## Na2OsCdH6 in P-3m1
DFT (r2SCAN) results
energy spacing of the two uppermost valence bands: 0.00 eV

## Na3Ca2SbS6 in C2/m
DFT (r2SCAN) results
energy spacing of the two uppermost valence bands: 0.00 eV

## orthorhombic SiS2
r²SCAN+rVV10 results
energy spacing of the two uppermost valence bands: 0.81 eV

## KErCl4 in C2/c
r²SCAN+rVV10 results
energy spacing of the two uppermost valence bands: 0.00 eV

## CsYTe3O8 in R-3
DFT (r2SCAN) results
energy spacing of the two uppermost valence bands: 0.02 eV

## Sr3TeO4Br2 in Amm2
DFT (r2SCAN) results
energy spacing of the two uppermost valence bands: 0.31 eV

## Bi2MgTiO6 in P4mm
DFT (r2SCAN) results
energy spacing of the two uppermost valence bands: 0.00 eV

## FrTlI2 in R-3m
r²SCAN+rVV10 results
energy spacing of the two uppermost valence bands: 0.54 eV